DFT results

YNbO4 in P21/c (+1.2% uniaxial strain along [001]) was studied in DFT-PBE (remark: doubtful: the differences between the cells may be largely numerical noise or rounding), where its hole mass (harmonic mean over directions) equals 5.091 m_e.

Within DFT-PBE, RuCoRh in I4mm (remark: doubtful) is found to have a net moment of 0.27 μB/atom.

ordered SnS₀.₇₅Se₁.₂₅ in Cm (-2% isotropic strain within the (100) plane) was studied in DFT (LDA), where its volume equals 23.2 Å³/atom.

Within rev-vdW-DF2, FeNbTe₄ in Pm (+3% isotropic strain within the (001) plane) is found to have a lattice constant a of 6.425 Å, a lattice constant b of 3.747 Å, a lattice constant c of 12.62 Å, a density of 7.220 g/cm³, a mean distance to the nearest neighbour of 2.665 Å and a shortest distance from Fe to its first shell of neighbours of 2.493 Å.

K₅F₃Cl₂ in R3̄m (at 3 gigapascals) was studied in DFT-r2SCAN, where its calculated band gap equals 5.88 eV.

Within DFT-PBEsol, cubic perovskite CaNbO₃ in Pm3̄m is found to have a volume of 12.6 Å³/atom.

ordered KCl₀.₅Br₀.₅ in R3̄m (under biaxial strain of +1% in the (0001) plane, other dimensions fixed) was studied in DFT-PBEsol, where its static permittivity equals 5.5.

NaAgO in F4̄3m (-2% isotropic strain within the (001) plane) was studied in DFT-PBEsol, where its lowest optical phonon at the zone centre (negative if imaginary) equals 131.9 cm⁻¹.